| crystal | space group | case | method | remark | result |
|---|---|---|---|---|---|
| La3MgAlS7 | P63 | Ca at the La position | r2SCAN with HSE06 band edges | - | no. of unpaired electrons for defect charge +1 0.00; no. of unpaired electrons for defect charge 0 1; no. of unpaired electrons for defect charge -1 0.00 |
| N-wollastonite (YSiO2N) | C2/c | Si vacancy, Wyckoff position 8f (0.22, 0.46, 0.12) | r2SCAN with HSE06 band edges | further charges may be stable; By its imaginary polar vibration the perfect crystal would distort at 0 K, and these numbers are for the undistorted form | no. of unpaired electrons for defect charge +2 0.00; no. of unpaired electrons for defect charge -1 1; no. of unpaired electrons for defect charge -2 0.00; no. of unpaired electrons for defect charge -4 0.00 |
| Li2TaNbO6 | R3 | Li on Ta's site | r2SCAN with HSE06 band edges | further charges may be stable | no. of unpaired electrons for defect charge +1 1; no. of unpaired electrons for defect charge 0 0.00; no. of unpaired electrons for defect charge -4 0.00 |
| Na4PbO4 | P-1 | Mn on Pb's site | r2SCAN with HSE06 band edges | further charges may be stable | no. of unpaired electrons for defect charge +2 1; no. of unpaired electrons for defect charge +1 2 |